Computed values

CrVO3 [R32], -2% biaxial strain in the (0001) plane / PBE+U (remark: doubtful: the cells may be in different spin or electronic states, so their differences needn't come from the stated change) / largest spin moment on one atom: 2.736 μB
orthorhombic KNi2O4Rb3 [Amm2, orthorhombic], -1.2% isotropic strain within the (001) plane / HSE / largest spin moment on one atom: 1.414 μB
HfVO4 [P21], spins ferromagnetic / HSE / largest spin moment on one atom: 1.041 μB
Sr3Fe2Ni4P6 [Immm] / GGA-PBE / largest spin moment on one atom: 1.160 μB
orthorhombic Al2LaMg2Mn [Cmcm, orthorhombic] / GGA-PBE / largest spin moment on one atom: 3.410 μB
monoclinic O6Se2V [P2_1/c, monoclinic] / r²SCAN / largest spin moment on one atom: 1.000 μB
cubic Cl8CoLi6 [Fm-3m, cubic] / GGA-PBE / largest spin moment on one atom: 2.484 μB
tetragonal Al8Fe4Hf [I4/mmm, tetragonal] / GGA-PBE / largest spin moment on one atom: 1.320 μB
cubic Al2CuO4 [Fd-3m, cubic] / HSE / largest spin moment on one atom: 0.660 μB
orthorhombic AsClV [Amm2, orthorhombic], -4.5% isotropic strain within the (100) plane / PBE+D3(BJ) (remark: doubtful) / largest spin moment on one atom: 0.321 μB
Na2NiO2 [P-3m1] / r²SCAN / largest spin moment on one atom: 1.237 μB
Ca2ReCrO6 [Fm-3m] / r²SCAN / largest spin moment on one atom: 2.590 μB
monoclinic CoO2Zn [Cm, monoclinic], -1.5% isotropic strain within the (001) plane / PBE+U / largest spin moment on one atom: 2.511 μB
rhombohedral F12HfMn3Rb2 [R-3m, rhombohedral] / PBE+U / largest spin moment on one atom: 4.670 μB
tetragonal CdFe2O4 [I4_1/amd, tetragonal], under +3% shear between [110] and [001] / r²SCAN / largest spin moment on one atom: 4.081 μB / energy relative to the unstrained cell: 2.364 meV/atom / shear stress: 2.126 GPa
rhombohedral MgNi3O4 [R-3m, rhombohedral], (11-20)-plane biaxial strain: +2.4%, cell clamped out of plane / GGA-PBEsol / largest spin moment on one atom: 1.282 μB / energy relative to the unstrained cell: 13.51 meV/atom / mean in-plane stress, positive in tension: 10.09 GPa
K2CrVF10 [Pmc21] / r²SCAN / largest spin moment on one atom: 2.050 μB
hexagonal BaMnS3 [P6_3/mmc, hexagonal], AFM, alternating (0001) planes / r²SCAN / largest spin moment on one atom: 3.125 μB
rhombohedral NiO [R-3m, rhombohedral] / DFT-LDA / largest spin moment on one atom: 1.199 μB; vs measured: ordered moment = 2 μB (rhombohedral, for Ni, neutron diffraction)
tetragonal MnNaO4Ta [P4_122, tetragonal] / r²SCAN / largest spin moment on one atom: 4.510 μB
orthorhombic CaGe2O7V [Ama2, orthorhombic] / PBE+U / largest spin moment on one atom: 1.070 μB
orthorhombic S2V [Imma, orthorhombic] / HSE / largest spin moment on one atom: 1.236 μB
hexagonal Ba3Mn2O9W [P6_3/mmc, hexagonal] / r²SCAN / largest spin moment on one atom: 3.820 μB
monoclinic FeMnOS [Pm, monoclinic] / GGA-PBE / largest spin moment on one atom: 4.147 μB
tetragonal Au9GdSi2 [I4_1/amd, tetragonal] / PBE+U / largest spin moment on one atom: 6.910 μB
rhombohedral AlGaGd2O6 [R-3, rhombohedral] / HSEsol / largest spin moment on one atom: 6.873 μB
tetragonal O4TiV [I4_1md, tetragonal] / HSE / largest spin moment on one atom: 0.790 μB
orthorhombic CdCoF4 [Cmmm, orthorhombic] / PBEsol+U / largest spin moment on one atom: 2.786 μB
Cs4V2Ga7 [R-3m] / GGA-PBE / largest spin moment on one atom: 2.570 μB
monoclinic Li2MnO8P2 [C2/c, monoclinic] / r²SCAN / largest spin moment on one atom: 2.900 μB
rhombohedral CrCu5Y3 [R-3, rhombohedral] / GGA-PBE / largest spin moment on one atom: 3.350 μB
MgCoO2 [Pmmm], -1% biaxial strain in the (100) plane / DFT-LDA / largest spin moment on one atom: 2.201 μB / energy relative to the unstrained cell: 2.544 meV/atom / mean in-plane stress, positive in tension: -4.023 GPa